Calculated properties

CoZnTe<sub>2</sub> (R-3m) / WC / D(E) averaged from about 0.2 eV below to about 0.2 eV above E<sub>F</sub>: 0.635 states/eV per atom / ⟨v<sub>F</sub>⟩: 4.405 10⁵ m/s